We ran r²SCAN+rVV10 on the reaction O-H* + O-Al(OH)2* → (O)2Al(OH)* + H2O (condensation; following O-H* + AlMe3 → O-AlMe2* + CH4 and then O-AlMe2* + H2O → O-AlMe(OH)* + CH4 and then O-AlMe(OH)* + H2O → O-Al(OH)2* + CH4; the grafted Al is bonded to one O and one OH of the surface) on amorphous SiO<sub>2</sub> with a surface OH density of 4.1 nm⁻² (in-plane supercell area of 1.45 nm²) (remark: one patch of a glass that a learned potential made; charges from the smooth valence density) and found that its Bader charge of the reacting H atom at the transition state is 0.64 e and its Bader charge of the reacting Al atom at the transition state is 2.49 e.
We ran r²SCAN+rVV10 on the reaction O-H* + AlMe3 → O-AlMe2* + CH4 (first ligand exchange) on GaN (0001) terminated by OH on 75% of the top Ga sites and H<sub>2</sub>O on the other 25% (A = 1.05 nm² per surface cell) (remark: the polar slab has an unscreened field) and found that its Bader charge of the reacting H atom at the transition state is 0.50 e, its Bader charge of the reacting Al atom at the transition state is 2.44 e and its Bader charge of the reacting C atom at the transition state is -0.64 e.
We ran r²SCAN+rVV10 on the reaction O-H* + Ni(acac)2 → O-Ni(acac)* + Hacac (first ligand exchange) on hydroxylated (0001) surface of α-Al<sub>2</sub>O<sub>3</sub> with a bridging OH density of 15.3 nm⁻² (A = 1.37 nm² per surface cell) and found that its Bader charge of the reacting H atom at the transition state is 0.65 e and its Bader charge of the reacting Ni atom at the transition state is 1.37 e.
When the reaction O-H* + InMe3 → O-InMe2* + CH4 (first ligand exchange) on TiN(111), with a full layer of O in the places of the next N, and H on one O in three (0.93 nm² cell) is calculated with r²SCAN+rVV10, the Bader charge of the reacting H atom at the transition state is 0.49 e, the Bader charge of the reacting In atom at the transition state is 1.41 e and the Bader charge of the reacting C atom at the transition state is -0.45 e.